DFT (PBEsol) predicts that the band of the bend of OH bonded to Si (mixed with the antisymmetric Si-O stretch of OH bonded to Si; motion of the slab's own bonds; the lower in wavenumber of 2 such; 5 modes per cell) on α-quartz SiO2(0001) with 9.7 geminal silanols per nm² (1.4 nm² per periodic cell) (remark: not checked against measurements) has an out-of-plane IR intensity per cell of 180 km/mol.
DFT (PBEsol) gives the band of the Si-Cl stretch of Cl bonded to Si (one mode per cell) at the reacting site after the step AsCl3(g) → AsCl2* + Cl* (at the two atoms of one dimer (bare Si and bare Si)) on otherwise Cl-covered Si(001)-2×1 (2.4 nm² cell) (remark: not checked against measurements; the product may have lower forms; rough, from few k-points) an IIR per cell (in-plane, x + y) of 35 km/mol.
r2SCAN+rVV10 predicts that the band of the antisymmetric N-H stretch of weakly hydrogen-bonded NH2 bonded to Si (one mode per cell) at the reacting site after the step N-H* + SiMe3Cl → N-SiMe2Cl* + CH4 on β-Si3N4(0001) with surface densities of 6.0 nm⁻² for NH2 and 6.0 nm⁻² for NH (1.5 nm² per periodic cell) (remark: not checked against measurements; the product may have lower forms) has an out-of-plane IR intensity per cell of 15 km/mol.
DFT (PBEsol) gives the band of the C-C stretch of CH3 bonded to C (mixed with the N-C stretch of CH3 bonded to N; rock of CH3 bonded to C; the lower in wavenumber of 2 such; one mode per cell) at the reacting site after the step O-H* + Hf(NEtMe)4 → O-Hf(NEtMe)3* + HNEtMe on OH/H-terminated Ge(100)-(2×1) (one of each per dimer, all OH on the same side of the dimer row) (1.3 nm² per periodic cell) (remark: not checked against measurements; the product may have lower forms; rough, from few k-points) an IIR per cell (in-plane, x + y) of 120 km/mol.